Compound & Space group & Case & Method & Remark & Result \\
\hline
Li$_{5}$NCl$_{2}$ & No. 166 & holes & r2SCAN + spin-orbit coupling & - & thermopower at 600 K for a doping level of 1e+18 cm⁻³ 696 uV/K; thermopower at 600 K for a doping level of 1e+19 cm⁻³ 497 uV/K; thermopower at 600 K for a doping level of 1e+20 cm⁻³ 299 uV/K; thermopower at 600 K for a doping level of 1e+21 cm⁻³ 106 uV/K \\
GeSb2Se4 & R-3m & electrons & r2SCAN + spin-orbit coupling & The undoped crystal's own electrons and holes change the coefficient by 10 μV/K or more up to 10¹⁹ per cm³ at 600 K and up to 10¹⁹ at 900 K, and the second set's often at heavier doping and lower temperature too. Those values, of which some even have their sign reversed, hang on the gap, and on giving electrons and holes the same relaxation time. r2SCAN usually makes a gap too narrow. HSE06 gives these bands a gap of 0.30 eV & thermopower at 600 K for a doping level of 1e+18 cm⁻³ -100 uV/K; thermopower at 600 K for a doping level of 1e+19 cm⁻³ -228 uV/K; thermopower at 600 K for a doping level of 1e+20 cm⁻³ -123 uV/K \\
CsSbClF$_{3}$ & No. 121 & electrons & r2SCAN + spin-orbit coupling & - & thermopower at 600 K for a doping level of 1e+18 cm⁻³ -724 uV/K; thermopower at 600 K for a doping level of 1e+19 cm⁻³ -526 uV/K; thermopower at 600 K for a doping level of 1e+20 cm⁻³ -327 uV/K; thermopower at 600 K for a doping level of 1e+21 cm⁻³ -125 uV/K \\
Cu2HgSnS4 & I-42m & holes & HSE06 + spin-orbit coupling & - & thermopower at 600 K for a doping level of 1e+18 cm⁻³ 645 uV/K; thermopower at 600 K for a doping level of 1e+19 cm⁻³ 451 uV/K; thermopower at 600 K for a doping level of 1e+20 cm⁻³ 266 uV/K; thermopower at 600 K for a doping level of 1e+21 cm⁻³ 110 uV/K \\
Cu$_{2}$Ba$_{2}$S$_{3}$ & No. 12 & electrons & r2SCAN + spin-orbit coupling & The undoped crystal's own electrons and holes change the coefficient by 10 μV/K or more up to 10¹⁹ per cm³ at 900 K, and the second set's often at heavier doping and lower temperature too. Those values hang on the gap, and on giving electrons and holes the same relaxation time. r2SCAN usually makes a gap too narrow. HSE06 gives these bands a gap of 1.49 eV & thermopower at 600 K for a doping level of 1e+18 cm⁻³ -532 uV/K; thermopower at 600 K for a doping level of 1e+19 cm⁻³ -344 uV/K; thermopower at 600 K for a doping level of 1e+20 cm⁻³ -162 uV/K; thermopower at 600 K for a doping level of 1e+21 cm⁻³ -48 uV/K \\
PtSrO$_{3}$ & No. 63 & holes & r2SCAN + spin-orbit coupling & The undoped crystal's own electrons and holes change the coefficient by 10 μV/K or more up to 10¹⁸ per cm³ at 900 K, and the second set's often at heavier doping and lower temperature too. Those values hang on the gap, and on giving electrons and holes the same relaxation time. r2SCAN usually makes a gap too narrow. HSE06 gives these bands a gap of 2.86 eV & thermopower at 600 K for a doping level of 1e+18 cm⁻³ 819 uV/K; thermopower at 600 K for a doping level of 1e+19 cm⁻³ 620 uV/K; thermopower at 600 K for a doping level of 1e+20 cm⁻³ 422 uV/K; thermopower at 600 K for a doping level of 1e+21 cm⁻³ 223 uV/K \\
Sr$_{5}$Ge$_{2}$N$_{6}$ & No. 15 & holes & HSE06 + spin-orbit coupling & - & thermopower at 600 K for a doping level of 1e+18 cm⁻³ 682 uV/K; thermopower at 600 K for a doping level of 1e+19 cm⁻³ 484 uV/K; thermopower at 600 K for a doping level of 1e+20 cm⁻³ 288 uV/K; thermopower at 600 K for a doping level of 1e+21 cm⁻³ 109 uV/K \\
SmAlGe & I41md & holes & HSE06 & - & thermopower at 600 K for a doping level of 1e+18 cm⁻³ 7 uV/K; thermopower at 600 K for a doping level of 1e+19 cm⁻³ 12 uV/K; thermopower at 600 K for a doping level of 1e+20 cm⁻³ 50 uV/K; thermopower at 600 K for a doping level of 1e+21 cm⁻³ 63 uV/K \\
AgAlTeSe & Cc & holes & r2SCAN + spin-orbit coupling & - & thermopower at 600 K for a doping level of 1e+18 cm⁻³ 612 uV/K; thermopower at 600 K for a doping level of 1e+19 cm⁻³ 417 uV/K; thermopower at 600 K for a doping level of 1e+20 cm⁻³ 245 uV/K; thermopower at 600 K for a doping level of 1e+21 cm⁻³ 121 uV/K \\
Zn(HSeO$_{3}$)$_{2}$·2H$_{2}$O & No. 14 & electrons & r2SCAN + spin-orbit coupling & - & thermopower at 600 K for a doping level of 1e+18 cm⁻³ -715 uV/K; thermopower at 600 K for a doping level of 1e+19 cm⁻³ -517 uV/K; thermopower at 600 K for a doping level of 1e+20 cm⁻³ -321 uV/K; thermopower at 600 K for a doping level of 1e+21 cm⁻³ -137 uV/K \\
Rb$_{2}$TeSe$_{4}$ & No. 12 & holes & r2SCAN + spin-orbit coupling & The undoped crystal's own electrons and holes change the coefficient by 10 μV/K or more up to 10¹⁸ per cm³ at 900 K, and the second set's often at heavier doping and lower temperature too. Those values hang on the gap, and on giving electrons and holes the same relaxation time. r2SCAN usually makes a gap too narrow. HSE06 gives these bands a gap of 1.62 eV & thermopower at 600 K for a doping level of 1e+18 cm⁻³ 700 uV/K; thermopower at 600 K for a doping level of 1e+19 cm⁻³ 502 uV/K; thermopower at 600 K for a doping level of 1e+20 cm⁻³ 308 uV/K; thermopower at 600 K for a doping level of 1e+21 cm⁻³ 130 uV/K \\
hexagonal BN & - & electrons & HSE06 + spin-orbit coupling & - & thermopower at 600 K for a doping level of 1e+18 cm⁻³ -690 uV/K; thermopower at 600 K for a doping level of 1e+19 cm⁻³ -491 uV/K; thermopower at 600 K for a doping level of 1e+20 cm⁻³ -296 uV/K; thermopower at 600 K for a doping level of 1e+21 cm⁻³ -121 uV/K \\